Simulation summary

With HSE, we obtain for W2VSnSe8 (P3m1) (on the lattice of W2VSnS8) a DOS within ~0.4 eV of EF of 0.270 states/eV per atom.

Calculations on MgYNi4 (F-43m) (-2% uniaxial strain along [110]) with r²SCAN yield a DOS within ~0.2 eV of EF of 0.752 states/eV per atom, a strain energy of 3.009 meV atom⁻¹ and a uniaxial stress σ (positive in tension) of -3.469 GPa.

Calculations on ZrSi3S8 (P2/m) with r2SCAN+rVV10 (remark: doubtful: it includes the strain energy of another functional's geometry) yield a total energy with respect to the P-3m1-ordered phase of -22.34 meV atom⁻¹.

With GGA-PBEsol, we obtain for MgLi2SiS2Se2 (P1, #1) an a-axis lattice constant of 5.517 Å, a b lattice parameter of 5.532 Å, a lattice parameter c of 6.818 Å, a density of 2.782 g/cm3 and an average nearest-neighbour interatomic distance of 2.285 Å.

Calculations on Mg2Al (Cmcm, #63) with RPA@r2SCAN yield a formation energy of 0.0 eV/atom.

Calculations on Cd3HgZn4S8 (R3m, #160) with PET-OMat-S (machine-learned potential) yield a formation energy of -0.6 eV/atom.

With GGA-PBEsol, we obtain for WFeIr2 (P4/mmm, #123) a DOS within ~0.2 eV of EF of 0.622 states/eV per atom, a mean Fermi velocity ⟨vF⟩ of 4.124 10⁵ m/s, a G_VRH of 222.8 GPa, a polycrystalline Young's modulus (Hill) of 554.3 GPa, a C11 of 573.6 GPa and a C12 of 254.8 GPa.

With GGA-PBEsol, we obtain for Na4Cu2PSb (Amm2) a transverse sound velocity vt of the polycrystalline aggregate of 2.192 km/s and a θD from the mean sound velocity of 260.5 K.

Calculations on LiRuO3 (R-3m, #166) with r²SCAN yield a DOS within ~0.2 eV of EF of 0.499 states/eV per atom.

With PET-OMat-S (machine-learned potential), we obtain for Cr3Fe (Cmcm, #63) a volume per atom of 11 Å³/atom.

Calculations on Mn7Ru (Im-3m, #229) with r²SCAN (remark: doubtful) yield a volume per atom of 15 Å³/atom.

With AM05, we obtain for Ba3YZn4 (P4/mmm, #123) (remark: doubtful: it includes the strain energy of another functional's geometry) a formation energy of -0.1 eV/atom.

Calculations on C16H48Ge4Tl2P2 (P-1, #2) with r2SCAN+rVV10 yield a volume per atom of 10 Å³/atom.

Calculations on La2TeS (R-3m, #166) with HSE yield a formation energy of -2.1 eV/atom.

With r2SCAN+D3(BJ), we obtain for C8H6N2S6 (P21/c) (at 1 GPa) a lowest zone-centre optic mode frequency (negative when imaginary) of 31.12 cm⁻¹.

With r²SCAN, we obtain for K5H4Br (R-3m, #166) a calculated Eg^dir of 4.052 eV.